First-principles data

GeSe (R3m, rhombohedral) was studied in HSE06, where its computed electronic band gap equals 0.61 eV. Measurements on GeSe (orthorhombic, Pnma) find a band gap of 1.1 eV (indirect).

Within r²SCAN, Sr2Pt3GaSi4 (P-4m2) is found to have a computed band gap with SOC of 0.00 eV.